[PBEsol + Kubo-Greenwood] amorphous phase of Ru₂Si, melt-quenched, static structure (remark: the same calculation in r2SCAN missed its lab check on glasses; a learned potential made the glass): residual resistivity = 170 micro-ohm cm
[transition-state theory on r2SCAN+rVV10 (no better than guessing on published processes)] bare Ru(0001) versus amorphous Si2N2O with 1.7 NH2, 3.4 OH and 3.4 NH per nm², initial uptake of bis(ethylcyclopentadienyl)ruthenium after the inhibitor aniline (100 Pa; a full layer wherever it stays), partial pressure of the precursor: 10 Pa (remark: this method missed its lab check on sticking probabilities; first steps on ideal surfaces, not a film's selectivity; one patch of a glass that a learned potential made; the slab has a lower form; this approach missed its lab check on selectivity; uptake on Ru(0001) may be too high; uptake on Si2N2O may be too high): log10 uptake rate on Ru(0001) minus log10 uptake rate on Si₂N₂O at 150 °C = 23.9, log10 uptake rate on Ru(0001) minus log10 uptake rate on Si₂N₂O at 250 °C = 19.2, log10 uptake rate on Ru(0001) minus log10 uptake rate on Si₂N₂O at 350 °C = 16.1
[r2SCAN meta-GGA] wz-AlN with a cation-site Lu concentration of 8.33%, (0001) layer biaxially strained by +1%, one Al₄₄Lu₄N₄₈ quasirandom cell, no configurational averaging (remark: not checked against measurements): lattice parameter a = 3.192 angstrom, unit-cell dimension along the c axis = 4.982 angstrom
[r2SCAN + a wind-force scattering model] MoSi2 (I4/mmm), jump of one host Si atom into a neighboring Si vacancy, 2.58 Å jump with fractional vector 0, 0, 0.33 (remark: this method missed its lab check; the scattering model may not suit this case; may be far off, as the crystal has few carriers; its sign is often wrong in transition metals): electron-wind coefficient K = Z*_wind ρ for current along the jump (negative for a push along the electron flow) = 27 micro-ohm cm
[dielectric-dependent range-separated hybrid r2SCAN] an adatom of Se on free-standing monolayer PdSe2 (pentagonal) (remark: a charge is only barely stable): lowest-energy charge state for a mid-gap Fermi level = 0.00 e, highest stable charge state = 1 e, q_min (stable charge states) = -1 e
[r2SCAN + a Boltzmann size-effect model] CrB-type YSi (Cmcm), (111) surface orientation, in-plane transport direction orthogonal to [11̄0], no grain boundaries, purely diffuse surface scattering (remark: not checked against measurements; its bulk resistivity comes from a calculation that missed its lab check): square-wire resistivity at 295 K and 5 nm linewidth = 111 micro-ohm cm, square-wire resistivity at 295 K and 10 nm linewidth = 75.9 micro-ohm cm, square-wire resistivity at 295 K and 20 nm linewidth = 57.9 micro-ohm cm
[ωB97M-V//PBE0-D3(BJ)] the gas-phase reaction GaMe2(iPr) → GaMe2 + iPr (remark: not checked against measurements): bond dissociation enthalpy (BDE) at 298 K = 276.1 kJ mol⁻¹, Gibbs free energy of reaction at 298 K and 1 bar = 224 kJ mol⁻¹, Gibbs free energy of reaction at 500 K and 1 bar = 187 kJ mol⁻¹, Gibbs free energy of reaction at 700 K and 1 bar = 152 kJ mol⁻¹
[PBE0-D3(BJ)//ωB97X-D3(BJ)] gas-phase reaction e + ZnI → I⁺ + Zn + 2e (remark: not checked against measurements): reaction threshold energy from thermochemistry at 0 K = 11.57 eV
[ωB97M-V with measured sublimation enthalpies and rev-vdW-DF2's formation energy of the solid] deposition of NbSi₂(s) from NbCl₅(g) and 13/4 SiH₂Cl₂(g), releasing 5/4 SiCl₄(g) and 13/2 HCl(g) (remark: this method missed its lab check): ΔH(298 K) of reaction = 1.40 eV
[r2SCAN on HSE06 geometries] diamond cubic Si (Fd3̄m), substitutional manganese impurity (MnSi), charge -1, spin 2, about Cs symmetry, nucleus: Si with 4 Si at 2.32 to 2.36 Å, 3.92 Å from the atom with the most spin, mean of 2 alike (remark: may be spin-contaminated): ∫(ρ↑ − ρ↓) dV over the atom's Voronoi cell = 0.019 electrons
[ωB97M-V/SMD//B3LYP-D4] hydrolysis of the Ge-Ge bond in GeH(GeH₃)(OH)-GeH₃ (a cluster model of germanium) in aqueous solution, microsolvated by 3 additional waters, in pure water, direct adduct-free channel (remark: this method missed its lab check): Gibbs energy change ΔG for forming the prereaction complex from the separated reactants at 25 °C = 12.9 kJ mol⁻¹, Gibbs free energy of the first transition state (Ge-O bond formation and Ge-Ge bond cleavage) relative to the separated reactants at 25 °C = 141.8 kJ mol⁻¹, ΔG of the intermediate vs. separated reactants (bond broken, new group bound to the center, 25 °C) = 128.4 kJ mol⁻¹, relative free energy of the product complex (PC) at 25 °C, with the sum of the isolated reactants set to zero = 10.6 kJ mol⁻¹
[HSE06-D3(BJ)//r2SCAN+rVV10] a-Ta₂O₅ (4.7 OH/nm²) after the reaction O-H* + Ru(tmm)(CO)₃ → O-Ru(CO)₃(tmm·H)*, reaction Ru(CO)3(tmm·H)* + H2 → Ru(CO)2(tmm·H)(H2)* + CO, 1.27 nm² supercell (remark: not checked against measurements; a lower path may exist; one patch of a glass that a learned potential made; the slab has a lower form): activation barrier from the adsorbed state = 1.16 eV, saddle-point energy relative to the isolated reactants = 0.83 eV
[transition-state theory on ωB97M-V//r2SCAN+rVV10] amorphous SiO2 with 4.1 OH per nm², reaction O-H* + Ru(dmbd)(CO)3 → O-Ru(CO)3(dmbd·H)* (Ru(dmbd)(CO)3 = tricarbonyl(2,3-dimethylbutadiene)ruthenium) at a full inhibitor layer of acetic acid (bound by AcOH + OH* → C2H3O2* + H2O; 3.4 per nm²), less one molecule per cell,, 1.45 nm² cell, gas at 10 Pa (remark: not checked against measurements; one patch of a glass that a learned potential made; the product can fall back, so it assumes a further step that takes 1 s; the slab has a lower form; with estimated vibrations): log10 of the site-normalised net rate (s⁻¹) at 150 °C, parallel reactions not considered = -10.0, log10 of the site-normalised net rate (s⁻¹) at 250 °C, parallel reactions not considered = -10.2, log10 of the site-normalised net rate (s⁻¹) at 350 °C, parallel reactions not considered = -11.0
[r2SCAN+rVV10] Mg-doped polar orthorhombic ZrO₂ (Pca2₁) with Mg on 3.12% of cation sites and charge-compensating vacancies on 1.56% of O sites, (111) film, 0% biaxial strain, Zr₃₁MgO₆₃ SQS cell, single domain, axis 1 = long axis, axis 3 ∥ P (fluorite reference) (remark: not checked against measurements): d33,f (clamped film, out-of-plane) = -2.02 pm/V
[LAK on r2SCAN geometries] amorphous oxide of Ga and Zn in the atomic ratio 5:1, O atom (bonded to 1 Ga and 2 Zn; 3.33 Å from the defect) at interstitial H (charge +1; as a hydroxyl; nearest metals Ga at 2.5 Å, Zn at 2.6 Å, Ga at 2.8 Å, Ga at 3.4 Å and Zn at 3.5 Å) (remark: such values missed their lab check; a learned potential made the glass; includes a lasting rearrangement of the glass): ¹⁷O quadrupolar coupling constant C_Q = 4.48 MHz
[HSE06 hybrid DFT] an O vacancy near the interface of amorphous HfO2 on amorphous In3GaZn2O8, 4.4 Å into the amorphous HfO2 from interface 1, at a site bonded to 3 Hf, Fermi level at the VBM of amorphous In3GaZn2O8, against O2 molecules (remark: one site in one model; not checked against measurements): formation energy of the defect with charge q = +1 = 3.39 eV, formation energy of the defect with charge q = 0 = 6.48 eV